Computed values

(PH4)Cl·3HF (R3), wavelength: 1064; at 1064 nm, r2SCAN carried to HSE06's gap by Miller's rule; largest effective nonlinear optical coefficient d_eff under phase matching at 1064 nm: 0.00 pm/V; squared phase-matched non-linear coefficient over refractive index cubed at 1064 nm: 0.00 pm²/V²; orientationally averaged second-order non-linear coefficient d for a 1064 nm pump: 1.26 pm/V; maximum SHG coefficient d for parallel pump and harmonic polarizations at 1064 nm: 1.86 pm/V
BH2NO (#9), wavelength: 1064; at 1064 nm, r2SCAN carried to HSE06's gap by Miller's rule; largest effective nonlinear optical coefficient d_eff under phase matching at 1064 nm: 0.00 pm/V; squared phase-matched non-linear coefficient over refractive index cubed at 1064 nm: 0.00 pm²/V²; orientationally averaged second-order non-linear coefficient d for a 1064 nm pump: 1.16 pm/V; maximum SHG coefficient d for parallel pump and harmonic polarizations at 1064 nm: 1.68 pm/V